Computed values

LAK on r2SCAN geometries predicts that a Zn atom (bonded to 4 O; 2.49 Å from the defect) at an O vacancy (charge 0; the missing O was bonded to 2 In and 2 Zn; nearest metals In at 1.5 Å, Zn at 2.0 Å, In at 2.5 Å, Zn at 2.5 Å and Zn at 3.3 Å) in In-Zn-O in the amorphous phase (In:Zn at. ratio 1:5) (remark: such values missed their lab check; a learned potential made the glass; includes a lasting rearrangement of the glass) has a quadrupole coupling C_Q of ⁶⁷Zn of 34.9 MHz.
LAK on r2SCAN geometries gives a Zn atom (bonded to 4 O; 2.90 Å from the defect) at interstitial H (charge +1; as a hydroxyl; nearest metals Zn at 2.4 Å, Zn at 2.4 Å, Zn at 2.5 Å, Zn at 2.6 Å and Zn at 2.8 Å) in amorphous Ga-Zn oxide (Ga:Zn = 1:5) (remark: such values missed their lab check; a learned potential made the glass; includes a lasting rearrangement of the glass) a quadrupole coupling C_Q of ⁶⁷Zn of 16.7 MHz.
HSE06 on r2SCAN geometries gives a Zn atom (bonded to 3 O; to 4 O without the defect; 2.50 Å from the defect) at an O vacancy with one H 4.2 Å away (charge -1; as H on metal; the missing O was bonded to 2 In and 2 Zn; the metals nearest to the vacant site are In at 1.6 Å, Zn at 2.0 Å, Zn at 2.5 Å, In at 3.1 Å and Zn at 3.3 Å) in In-Zn-O in the amorphous phase (In:Zn at. ratio 1:2) (remark: such values missed their lab check; a learned potential made the glass; it may ionize in a larger cell; metals trap two of the electrons, and in HSE06 such forms are almost never as stable as charge +1) a quadrupole coupling C_Q of ⁶⁷Zn of 40.8 MHz.